Simulation summary

According to TASK, interstitial C near the polar-face SiO2/4H-SiC interfaces, model 3 (3.6 Å into the 4H-SiC from interface 2, the C face, (000-1), of 4H-SiC against SiO2, bonded to 1 C + 3 Si at charge +2, bonded to 1 C + 3 Si at charge -2) (remark: one site in one model; includes a wider rearrangement of the stack; its depth differs with its charge; the same calculation in HSE06 missed its lab check) has a (0/-1) charge transition level above the VBM of 4H-SiC of 1.50 eV.